{"formula": "Sr2CaZn9", "sg": "C2/m", "case": "(100) surface, 9.0 Å film", "xc": "r2SCAN+SOC", "remark": "doubtful: it includes the strain energy of another functional's geometry", "surface energy σ [J m⁻²]": 0.67}
{"formula": "PtPd3Si4", "sg": "Pm", "xc": "LDA", "electronic density of states near the Fermi level (within about 0.4 eV) [states/eV per atom]": 0.276}
{"formula": "In2S", "sg": "P31m", "case": "(10-10) surface, 5.7 Å film", "xc": "SevenNet-0 (machine-learned potential)", "remark": "doubtful", "surface energy σ [J m⁻²]": 0.14}
{"formula": "ferroelectric NbLiO3", "sg": "R3c", "case": "Te_{Nb} defect, with 12.5% tellurium", "xc": "PBEsol", "remark": "doubtful", "total spin magnetic moment of the cell [μB]": 0.407, "largest on-site spin moment [μB]": 0.060}
{"formula": "Hf3N4", "sg": "R-3m", "case": "(11-20) surface, 6.8 Å film", "xc": "r2SCAN+D3(BJ)", "surface energy σ [J m⁻²]": 2.56}
{"formula": "RbCsHCl", "sg": "R3m", "xc": "PBEsol", "remark": "doubtful", "hole conductivity effective mass (directional harmonic mean) [m_0]": 5.014}
{"formula": "(10-10)-oriented CuAuRh2Sc4 surface", "sg": "R-3m", "case": "4.0 Å thick", "xc": "r²SCAN", "work function Φ [eV]": 3.12}
{"formula": "W11V5", "sg": "P4/mmm", "case": "neutral W_{V} defect (site 2 of 3), W-rich case, periodic cell with 32 atoms", "xc": "r²SCAN", "energy of formation [eV]": -0.16}